With r2SCAN, we obtain for the Σ25 (430)[001] symmetric tilt grain boundary in CsCl-type IrAl (remark: a lower structure may exist; may depend on the cell's size) a radius of the largest sphere that contains no nucleus of 2.21 Å.
Calculations on the Σ11 (113)[1-10] symmetric tilt grain boundary in bcc Nb with r2SCAN yield a radius of the largest sphere that contains no nucleus of 2.32 Å.
Calculations on the [111] asymmetric tilt GB, 56.4°, (-5 9 -4)/(-18 7 11), in fcc Ir with r2SCAN (remark: may depend on the cell's size) yield a largest Voronoi-vertex distance to the nearest nucleus of 2.25 Å.
Calculations on the Σ17 (334) symmetric grain boundary with tilt axis [1-10] in fcc-Au with r2SCAN (remark: a lower structure may exist; may depend on the cell's size) yield a radius of the largest sphere that contains no nucleus of 2.23 Å.
With r2SCAN, we obtain for the Al-rich antiphase boundary on (1 1 1) with displacement vector 1/2[1 -1 1] in CsCl-type OsAl a largest Voronoi-vertex distance to the nearest nucleus of 1.74 Å.
Calculations on the Σ65 (810)[001] symmetric tilt grain boundary in fcc Rh with r2SCAN yield a radius of the largest sphere that contains no nucleus of 2.33 Å.
With r2SCAN, we obtain for the (105) symmetric tilt grain boundary with tilt axis [010] in C11b MoSi2 a radius of the largest sphere that contains no nucleus of 2.10 Å.
Calculations on the Σ33 (714)[11-2] symmetric tilt grain boundary in rock-salt TiN with r2SCAN yield a radius of the largest sphere that contains no nucleus of 2.15 Å.
Calculations on the Σ73 (661)[1-10] symmetric tilt grain boundary in fcc Cu with r2SCAN yield a radius of the largest sphere that contains no nucleus of 1.95 Å.
Calculations on the Σ3 (110) twist grain boundary in bcc Fe with r2SCAN (remark: r2SCAN probably overstates its magnetism) yield a radius of the largest sphere that contains no nucleus of 1.68 Å.
Calculations on the (227)[1-10] symmetric tilt CSL boundary (Σ = 57) in BCC Mo with r2SCAN yield a radius of the largest sphere that contains no nucleus of 2.24 Å.
Calculations on the Σ11 (113)[1-10] symmetric tilt grain boundary in fcc Ag with r2SCAN yield a radius of the largest sphere that contains no nucleus of 2.21 Å.
Calculations on the Σ7 (111) twist grain boundary in fluorite CoSi2 with r2SCAN (remark: may include another fault beside the boundary; a lower structure may exist) yield a radius of the largest sphere that contains no nucleus of 2.29 Å.
With r2SCAN, we obtain for the (113) twin interface in NiSi (MnP type) a radius of the largest sphere that contains no nucleus of 2.14 Å.
Calculations on the (102)[010] symmetric tilt grain boundary in rutile TiO2 with r2SCAN (remark: may depend on the cell's size) yield a radius of the largest sphere that contains no nucleus of 1.94 Å.
Calculations on the Σ3 (111)[1-10] symmetric tilt grain boundary in bcc Ta with r2SCAN (remark: a lower structure may exist; may depend on the cell's size) yield a radius of the largest sphere that contains no nucleus of 2.12 Å.
With r2SCAN, we obtain for the Σ9 (110)/(-7-78)[1-10] asymmetric tilt grain boundary in bcc W a radius of the largest sphere that contains no nucleus of 2.19 Å.
Calculations on the symmetrical tilt grain boundary (11-25)[1-100] in hcp osmium with r2SCAN yield a radius of the largest sphere that contains no nucleus of 2.26 Å.
With r2SCAN, we obtain for the Σ59 (553)[1-10] symmetric tilt grain boundary in diamond-cubic Si (remark: may depend on the cell's size) a radius of the largest sphere that contains no nucleus of 2.72 Å.
With r2SCAN, we obtain for the Σ13 (431)[-111] STGB of CsCl-type RuAl a radius of the largest sphere that contains no nucleus of 2.03 Å.
Calculations on the asymmetric 35.4° grain boundary (1 -4 1)/(-11 -4 5) (Σ27) in CsCl-type NiAl with r2SCAN yield a largest Voronoi-vertex distance to the nearest nucleus of 2.04 Å.
With r2SCAN, we obtain for the (41-54) twin boundary in WC-type TaN (remark: a lower structure may exist) a radius of the largest sphere that contains no nucleus of 2.16 Å.
With r2SCAN, we obtain for the asymmetric 90° grain boundary (0 0 -1)/(2 -1 0) in D022 Al3Ti a largest Voronoi-vertex distance to the nearest nucleus of 2.22 Å.
With r2SCAN, we obtain for the Σ3 [1-10] asymmetric tilt grain boundary joining the (11-1) and (-1-15) planes in rocksalt TiC a radius of the largest sphere that contains no nucleus of 1.97 Å.
Calculations on the [1-10] asymmetric tilt Σ3 (22-1)/(001) GB of Ge (diamond structure) with r2SCAN yield a radius of the largest sphere that contains no nucleus of 3.07 Å.
With r2SCAN, we obtain for the (-121) TB in monoclinic ZrO2 (remark: a lower structure may exist) a radius of the largest sphere that contains no nucleus of 2.27 Å.
With r2SCAN, we obtain for the (20-27)[1-210] symmetric tilt grain boundary in hcp Ru (remark: a lower structure may exist) a radius of the largest sphere that contains no nucleus of 2.12 Å.
Calculations on the a fault with a vector of about [0.25 -0.5 0.25], which began as the Al-rich antiphase boundary on (1 0 1) with displacement vector 1/2[1 -1 0] in L12 Al3Lu with r2SCAN (remark: it slid to another displacement vector as it relaxed) yield a largest Voronoi-vertex distance to the nearest nucleus of 2.08 Å.
With r2SCAN, we obtain for the asymmetric 71° grain boundary (0 0 1)/(-2 0 1) in δ-Ni2Si a largest Voronoi-vertex distance to the nearest nucleus of 1.96 Å.
Calculations on the (411) twin boundary in β-Sn with r2SCAN (remark: r2SCAN puts another bulk phase lower) yield a radius of the largest sphere that contains no nucleus of 2.58 Å.
Calculations on the asymmetric 35.4° grain boundary (1 -4 1)/(-11 -4 5) (Σ27) in L12 Al3Li with r2SCAN yield a largest Voronoi-vertex distance to the nearest nucleus of 2.27 Å.
With r2SCAN, we obtain for the Σ33(714)[11-2] symmetric tilt GB in fcc Al a radius of the largest sphere that contains no nucleus of 2.40 Å.